- ordered In0.25Ga0.25Al0.5P in #8, (001) biaxial strain, ε = -4.5%: HSE06@PBE calculated band gap 1.58 eV
- MgMn2Se3 in Cmcm, +3% biaxial strain in the (001) plane: BLYP calculated band gap 0.72 eV
- ordered Ge1.5Si1.5N4 in #6, +1.6% biaxial strain parallel to (010), zero out-of-plane strain: HSE06@PBE calculated band gap 4.48 eV
- aluminum tantalate (AlTaO4) in #65, (100) biaxial strain, ε = +2%: GLLB-SC calculated band gap 4.29 eV
- cubic strontium titanate: GW (G0W0@PBE) calculated band gap 3.18 eV [expt.: band gap 3.2 eV (bulk)]
- ruthenium cobalt nickel silicide (RuCoNiSi6) in #156, +0.75% shear, axes [11-20] and [0001]: PBEsol calculated band gap 0.00 eV
- InB2N3 in #155: r²SCAN+D3(BJ) calculated band gap 0.00 eV
- ordered Mg0.5Cd0.5S0.5Se0.5 in #156, +1.2% uniaxial deformation along [11-20]: PBE0@PBE calculated band gap 3.33 eV